Computed values

formula; space group; case; method; remark; result
4H-SiC; -; interstitial Cl diffusion, path: the lowest for long-range travel within one plane, charge +1; DFT-r2SCAN; not checked against measurements; "migration energy ΔE_m 1.98 eV; activation volume for migration (positive when the barrier increases with pressure) 2.2 Å^3; biaxial strain sensitivity of the activation energy for migration, (001) plane, tension positive -330 meV/%; minimum strain derivative of the migration barrier over orientations, uniaxial stress along [100] (tensile strain positive) -198 meV/%; maximum strain derivative of the migration barrier over orientations, uniaxial stress along [100] (tensile strain positive) 0 meV/%"
Si(100)-(2×1), with one OH and one H on each dimer, and every OH on the same side of the row; -; etch step (*Si)2(*SiH)Si(OH) + H2O(g) + H2O(g) → (*Si)2Si(OH)2 + *SiH2 + H2O(g) (H2O breaking the Si-Si dimer bond, with a second H2O as the proton's relay), 1.18 nm² cell; transition-state theory on r2SCAN+rVV10; "this method missed its lab check on barriers; a higher saddle may lie on the way"; "log10 k_ads→TS (s⁻¹) at 25 °C, adsorbed state as reactant -14.5; log10 k_ads→TS (s⁻¹) at 250 °C, adsorbed state as reactant -3.2; log10 k_ads→TS (s⁻¹) at 600 °C, adsorbed state as reactant 2.7"
HfO2 in the tetragonal P42/nmc structure with Mg replacing 3.12% of the cations, charge-balanced by vacancies on 1.56% of the O sites; -; epitaxially strained to the (111) plane of the polar phase at -3% biaxial strain, in its own lowest-energy orientation, single Hf31MgO63 SQS; DFT-PBEsol; "not checked against measurements; the tetragonal cell is distorted, and is tetragonal only on average"; theoretical energy band gap (counting any defect levels) 3.79 eV
gaseous 4-ClC6H4NH2; -; name: 4-chloroaniline; PBE0-D3(BJ)//ωB97X-D3(BJ); -; "vertical ionisation energy (VIE) 7.80 eV; adiabatic ionization potential 7.48 eV"
NH2NH* on CH2CHCH2-precovered Mo(110), 2.7 CH2CHCH2 nm⁻²; -; in-plane cell area 1.12 nm²; optB88-vdW//rev-vdW-DF2; the same calculation in rev-vdW-DF2 missed its lab check on clean surfaces; "formation energy ΔE_f with respect to gaseous NH3 and H2 0.01 eV; ΔE_ads relative to the clean surface (positive = weaker adsorption) 0.41 eV"
wurtzite AlN with Ca on 8.33% of the cation sites and Zr on 8.33% of the cation sites; -; (0001) film at +1% biaxial strain, one quasi-random Al40Ca4Zr4N48 cell; r2SCAN+rVV10; not checked against measurements; "a lattice parameter 3.239 angstrom; lattice constant c 5.006 angstrom"
amorphous InGaZnO4; -; "Ga atom (neighbours O at 1.84, 1.85 and 1.87 Å; H at 1.69 Å; nearest metal Ga at 2.97 Å; 1.69 Å from the defect) at interstitial H (charge -1; as H on metal; nearest metals Ga at 1.7 Å, Zn at 1.7 Å, Ga at 3.0 Å, In at 3.3 Å and Ga at 3.4 Å)"; HSE06 ΔSCF on r2SCAN geometries; "not checked against measurements; a learned potential made the glass; the structure isn't a minimum in HSE06; usually not the lowest form at this charge; without the cell's charged background, about 0.2 eV higher per unit of positive charge"; Ga 2p XPS binding energy shift vs. the mean over Ga atoms in the defect-free film -0.23 eV
cubic Cu; #225; (001)[110] shear loading, all other σ_ij = 0; RPBE; past the first instability in r2SCAN; "Cauchy shear stress at 17.5% shear strain 7.90 GPa; Cauchy shear stress at 21% shear strain 8.16 GPa; Cauchy shear stress at 22.8% shear strain 8.21 GPa; Cauchy shear stress at 24.5% shear strain 8.17 GPa; Cauchy shear stress at 28% shear strain 7.89 GPa"
gaseous Cu(acac)(CNMe)⁺; -; doublet, cation of: (acetylacetonato)(methyl isocyanide)copper; ωB97X-D3(BJ); -; "shortest distance from the central copper atom to a ligand oxygen atom 1.804 angstrom; longest center-to-ligand Cu–O distance 1.869 angstrom; distance from central Cu to ligand C 1.975 angstrom; smallest C–Cu–O bond angle 103 °; largest ∠C–Cu–O 159 °; ∠O–Cu–O 98 °"
rhombohedral perovskite LaAlO3; -; Pt at an interstitial site; r2SCAN with HSE06 band edges; a lower state may be missing; "zero-phonon energy for hole capture at a centre of charge 0 3.42 eV; reorganisation energy λ for hole capture by a centre of charge 0 2.22 eV; avg. phonon energy (h⁺ capture at q = 0) 25 meV; ΔE_b (classical, nonradiative hole capture, q = 0) 0.16 eV; emission bandwidth at 300 K for hole capture by a center of charge 0 0.83 eV"
reaction TaI5(g) + 7/3 [AlI3]2(g) + 7 H2(g) → Al3Ta(s) + 5/3 AlI3(g) + 14 HI(g); -; -; ωB97M-V with measured sublimation enthalpies and rev-vdW-DF2's formation energy of the solid; this method missed its lab check; change in enthalpy on reaction, ΔH, at 298 K 11.97 eV
gaseous SiClBr2⁻; -; singlet, anion of: dibromochlorosilyl radical; ωB97X-D3(BJ); -; "harmonic wavenumber of normal mode 1 of 6 in order of increasing frequency 100 cm-1; harmonic wavenumber of normal mode 2 of 6 in order of increasing frequency 122 cm-1; harmonic wavenumber of normal mode 3 of 6 in order of increasing frequency 165 cm-1; harmonic wavenumber of normal mode 4 of 6 in order of increasing frequency 328 cm-1; harmonic wavenumber of normal mode 5 of 6 in order of increasing frequency 350 cm-1; harmonic wavenumber of normal mode 6 of 6 in order of increasing frequency 429 cm-1"
[Au(SO4)(H2O)]− in water; -; "linear, singlet, ligand bound by 1 sulfuryl O; ligand, in any protonation state: sulfate"; B3LYP-D4/C-PCM with no outer waters; -; "distance from the most positive H to its bonded O atom 0.974 angstrom; zero-point vibrational energy (ZPVE) 110.4 kJ mol⁻¹; Au coordination number 2"
tetragonal HfSiO4; #141; S on the O site; DFT-r2SCAN; -; "Bader charge of the S atom in charge state +4 1.13 e; Bader charge of the S atom in charge state +2 -0.20 e; Bader charge of the S atom in charge state +1 -0.79 e; Bader charge of the S atom in charge state 0 -1.31 e; Bader charge of the S atom in charge state -2 -1.17 e"
tantalum incorporated on the aluminum sublattice at the Σ5 (310) symmetric tilt grain boundary about [001] in CsCl-type RuAl; -; GB solute coverage = 1.18 atoms nm⁻²; DFT-PBEsol; "not checked against measurements; the solute's site lies off the boundary plane"; segregation energy at the most favourable site relative to the corresponding bulk RuAl site, negative if bound 0.29 eV
Me2S adsorbed on α-cristobalite SiO2(101) with 4.9 single silanols per nm²; -; coverage 0.61 per nm², intact; RPBE-D3//r2SCAN+rVV10; the same calculation in r2SCAN+rVV10 missed its lab check; adsorption energy E_ads (negative = exothermic) -0.60 eV
amorphous Ta2O5 with 4.7 OH per nm²; -; "reaction C5H13O3Si* + H2O → C5H14O3Si + OH* at a full inhibitor layer of trimethoxy(propyl)silane (bound by Si(nPr)(OMe)3 + H* → SiC5H13O2* + CH4O; 1.6 per nm²), 1.27 nm² cell"; optB88-vdW//r2SCAN+rVV10; "r2SCAN+rVV10 missed its lab check on layers' densities and losses; one patch of a glass that a learned potential made; the slab has a lower form"; "activation barrier from the adsorbed state 1.10 eV; ΔE_TS (vs. separated reactants) 0.56 eV; ΔE, separated reactants → adsorbed products -0.01 eV; energy of the separated products relative to the separated reactants 1.70 eV; desorption energy of the gaseous by-product 1.71 eV"
CHCC/Ni(111) adsorption system; -; -; rev-vdW-DF2; -; "smallest bond length between C of the adsorbate and Ni of the surface 1.87 angstrom; r_max(C–C), adsorbate-internal bonds 1.37 angstrom; intra-adsorbate C–H bond length 1.10 angstrom"
third intermediate in the aqueous cleavage of the Si-N bond of Si(NH2)2F-NHSiH3 (a cluster model of silicon nitride) by HF2⁻; -; "1 further explicit water, etchant at 1 mol/L, associative path; at this point: adduct"; B3LYP-D4/C-PCM; -; Si–N distance to the leaving group 1.805 angstrom
a 4-atom W cluster on monolayer WSe2; -; lowest form found, unreacted with the surface; HSE06+D3(BJ)//r2SCAN+rVV10; "the same calculation in r2SCAN+rVV10 missed its lab check; rests on an intact structure that is metastable against reacting with the surface; the program warned about an electronic state"; "−E_form per atom of the adsorbed cluster, relative to isolated adatoms (positive = stable) 2.76 eV; energy cost of dividing into two surface-bound clusters with 2 and 2 atoms 5.47 eV"
Si substituting for Mo at the coincidence interface of tetragonal MoSi2(110) with N-terminated WC-type TaN(0001); -; substituting on the most compressed Mo site, one antisite atom per 0.71 nm², matched at 4:9 surface cells, rotated by 0.1°, TaN strained by 2.8% and 2.5%; DFT-r2SCAN; "not checked against measurements; an idealized interface, with no sites tried inside the TaN"; segregation energy relative to a substitutional site in bulk MoSi2 (negative = favorable segregation) -5.25 eV
antipolar o-HfO2 (100) film (Pbca, freestanding, 6 cation layers thick); -; (a, b, c) = (10.0, 5.2, 5.0) Å for indexing, 2:1 Cl-for-O exchange on both faces, 1 O replaced per face per 26 Å² cell; r2SCAN+rVV10; not checked against measurements; "surface formation energy (mean of both faces, relative to the crystal and free HCl and H2O at 0 K) 1.37 J/m^2; relative energy (references: monoclinic P21/c bulk, free HCl and free H2O, 0 K) 399.8 meV per cation; parent bulk phase energy with the monoclinic (P21/c) bulk set to zero 24.0 meV per cation; oxygen-to-chlorine substitution energy of the bare film per O replaced by 2 Cl (reactant HCl, byproduct H2O, negative if favorable) -1.636 eV; absolute vacuum-level difference between the two surfaces 0.00 eV; change in ionization potential relative to the bare film (from the bulk VBM, averaged over both surfaces) 1.06 eV"
[YF5(H2O)]²⁻ dianion in the aqueous phase; -; octahedral, S = 0; B3LYP-D4/C-PCM with no outer waters; -; harmonic wavenumber of the highest-frequency mode 3838 cm-1
Lu-substituted Ga0.75Sc0.25N in the layered hexagonal phase, kept flat, with Lu at 4.17% cation-site occupancy; -; fully relaxed, single Ga34Sc12Lu2N48 SQS; r2SCAN+rVV10; -; "mean net Bader charge of Ga 1.67 e; mean net Bader charge of Sc 1.90 e; mean net Bader charge of Lu 1.96 e; mean net Bader charge of N -1.74 e"
SiClN(CH3)2_ads → SiN(CH3)2_ads + Cl_ads on silicon-terminated tetragonal MoSi2(112); -; -; RPBE//rev-vdW-DF2; not checked against measurements; reaction energy with each species adsorbed separately -0.19 eV
near-interface V_N, Si3N4 on the polar faces of GaN; -; interface 2, GaN (000-1) (N face)/amorphous Si3N4, d = 5.3 Å into the Si3N4, site bonded to 3 Si atoms; DFT-r2SCAN; "one site in one model; includes a wider rearrangement of the stack; the defect moves or rebonds away from this site; the same calculation in HSE06 missed its lab check"; "U_eff (q = +1) 0.97 eV; U_eff (q = 0) 0.50 eV"
InP (F-43m) at a substitutional S doping level of 6.1×10²⁰ cm⁻³ (P-site dopant fraction x = 3.12%); -; periodic impurity array (q = 0), undoped r2SCAN+rVV10 latt. params., w/o SOC; TASK on r2SCAN geometries; "not checked against measurements; the sampled k-points may miss some valleys"; E_F relative to the CB edge (undoped host, equal number of excess electrons, jellium countercharge) 0.738 eV
cubic C; #227; complex of a single vacancy and substitutional Sn, most stable configuration on the diffusion path; DFT-PBEsol; "depends on the cell's size; the same calculation in r2SCAN missed its lab check"; "minimum eigenvalue of the elastic dipole tensor P(q = -2), electron chemical potential at the VBM (positive for a defect that expands the host) 1.9 eV; elastic dipole tensor, middle principal component, q = -2, E_F at VBM, positive if the defect expands the lattice 46.3 eV; largest elastic dipole eigenvalue at charge -2, Fermi energy at the valence-band maximum (positive if the lattice expands) 46.3 eV"
wurtzite ZnO with Na on 25% of the cation sites and Ga on 25% of the cation sites; -; stress-free, one quasi-random Zn24Na12Ga12O48 cell; r2SCAN+rVV10; the gap is narrow, which makes responses unsure; "mean Z*_⊥(O), perpendicular to c -1.94 e; mean c-axis Born effective charge of O -1.99 e"
Si3N4 (amorphous, with F and NH, rearranged); -; one impact of a neutral 25 eV Ar atom, 0° off-normal, 0 K slab, initial line of flight 0.33 Å from H (z = 1.0 Å) and 0.78 Å from N (z = 1.8 Å), depth z positive into the slab from the outermost host atom; r2SCAN molecular dynamics; "the total energy wasn't well conserved; one trajectory, not a mean; a learned potential made the glass"; potential energy change ΔV at 311.9 fs along the trajectory 6.73 eV
a single Ru adatom on Ru(0001) with W in a quarter of its top layer; -; -; r2SCAN+rVV10; "this method missed its lab check on metal adatoms; the program warned about an electronic state; the added element's arrangement is assumed"; adatom adsorption energy E_ads (gas-phase atom as zero, negative if bound) -5.530 eV
orthorhombic TiSi2; #63; freestanding 0.55-nm-diameter nanowire oriented along the [001] direction, 6 atoms/cell, cell formula Ti2Si4; PBEsol on rescaled r2SCAN geometries; this method missed its lab check on elements' work functions; Φ 4.50 eV